r2SCAN predicts that KCoCrSe3 (space group P2_1/m) has a field gradient Vzz (K) of -1.07 ×10²¹ V/m², a field gradient's asymmetry (K) of 0.42, a quadrupole coupling size (K) of 1.57 MHz, a highest NQR line (K) of 0.806 MHz, a field gradient Vzz (Co) of -1.38 ×10²¹ V/m² and a field gradient's asymmetry (Co) of 0.86. r2SCAN gives La2RuAl3 (space group R-3m) a field gradient Vzz (La) of 7.83 ×10²¹ V/m², a field gradient's asymmetry (La) of 0.00, a quadrupole coupling size (La) of 39.0 MHz, a highest NQR line (La) of 8.36 MHz, a field gradient Vzz (Ru) of 3.10 ×10²¹ V/m² and a field gradient's asymmetry (Ru) of 0.00. r2SCAN predicts that Rb3ScF6 (space group Fm-3m) has a field gradient Vzz (Sc) of 0.00 ×10²¹ V/m², a field gradient Vzz (F) of 0.70 ×10²¹ V/m² and a field gradient's asymmetry (F) of 0.00. r2SCAN predicts that LaYRu (space group P2_1/c) has a field gradient Vzz (Ru) of -3.74 ×10²¹ V/m², a field gradient's asymmetry (Ru) of 0.67, a quadrupole coupling size (Ru) of 41.6 MHz and a highest NQR line (Ru) of 11.6 MHz. r2SCAN gives La2LuSi2 (space group P4/mbm) a field gradient Vzz (La) of 10.6 ×10²¹ V/m², a field gradient's asymmetry (La) of 0.07, a quadrupole coupling size (La) of 52.7 MHz, a highest NQR line (La) of 11.3 MHz, a field gradient Vzz (Lu) of 15.1 ×10²¹ V/m² and a field gradient's asymmetry (Lu) of 0.00. r2SCAN predicts that KLiCN2 (space group P2/c) has a field gradient Vzz (K) of 1.91 ×10²¹ V/m², a field gradient's asymmetry (K) of 0.61, a quadrupole coupling size (K) of 2.78 MHz, a highest NQR line (K) of 1.47 MHz, a field gradient Vzz (Li) of 0.22 ×10²¹ V/m² and a field gradient's asymmetry (Li) of 0.81. r²SCAN+rVV10 predicts that C10H8N2O3S (space group P-1) has a field gradient Vzz (S) of -1.33 ×10²¹ V/m², a field gradient's asymmetry (S) of 0.84, a quadrupole coupling size (S) of 2.23 MHz and a highest NQR line (S) of 1.24 MHz. r2SCAN gives LaNi6Al6 (space group Immm) a field gradient Vzz (La) of -6.57 ×10²¹ V/m², a field gradient's asymmetry (La) of 0.81, a quadrupole coupling size (La) of 32.7 MHz and a highest NQR line (La) of 6.52 MHz. r2SCAN predicts that ordered LaCo2Ga0.5Al0.5 (space group P-3m1) has a field gradient Vzz (La) of -12.1 ×10²¹ V/m², a field gradient's asymmetry (La) of 0.00, a quadrupole coupling size (La) of 60.1 MHz, a highest NQR line (La) of 12.9 MHz, a field gradient Vzz (Ga) of 12.3 ×10²¹ V/m² and a field gradient's asymmetry (Ga) of 0.00. r²SCAN+U+rVV10 gives Rb3Mn2Br8 (space group R-3m) a field gradient Vzz (Mn) of -2.67 ×10²¹ V/m², a field gradient's asymmetry (Mn) of 0.00, a quadrupole coupling size (Mn) of 21.3 MHz and a highest NQR line (Mn) of 6.40 MHz. r2SCAN predicts that YPt2Zn5 (space group Immm) has a field gradient Vzz (Y) of 12.8 ×10²¹ V/m² and a field gradient's asymmetry (Y) of 0.06. r2SCAN predicts that Zr3CoNiRhAl3 (space group P-6) has a field gradient Vzz (Rh) of 18.1 ×10²¹ V/m², a field gradient's asymmetry (Rh) of 0.00, a field gradient Vzz (Al) of 0.95 ×10²¹ V/m², a field gradient's asymmetry (Al) of 0.48, a quadrupole coupling size (Al) of 3.38 MHz and a highest NQR line (Al) of 0.974 MHz. r2SCAN predicts that Pt3In2Sn (space group Cmcm) has a field gradient Vzz (In) of 7.51 ×10²¹ V/m², a field gradient's asymmetry (In) of 0.59, a quadrupole coupling size (In) of 140 MHz, a highest NQR line (In) of 22.7 MHz, a field gradient Vzz (Sn) of 6.66 ×10²¹ V/m² and a field gradient's asymmetry (Sn) of 0.51. r²SCAN+U+rVV10 predicts that Li4VI6F (space group Cm) has a field gradient Vzz (V) of 6.61 ×10²¹ V/m², a field gradient's asymmetry (V) of 0.67, a quadrupole coupling size (V) of 8.31 MHz, a highest NQR line (V) of 1.70 MHz, a field gradient Vzz (F) of -1.34 ×10²¹ V/m² and a field gradient's asymmetry (F) of 0.99. r2SCAN predicts that MnGa2Se2S2 (space group C2) has a field gradient Vzz (S) of -10.1 ×10²¹ V/m², a field gradient's asymmetry (S) of 0.70, a quadrupole coupling size (S) of 17.0 MHz and a highest NQR line (S) of 9.16 MHz. r²SCAN+U gives Fe3TiV2(PO4)6 (space group P1) a field gradient Vzz (Ti) of 0.71 ×10²¹ V/m², a field gradient's asymmetry (Ti) of 0.65, a quadrupole coupling size (Ti) of 4.21 MHz and a highest NQR line (Ti) of 0.862 MHz.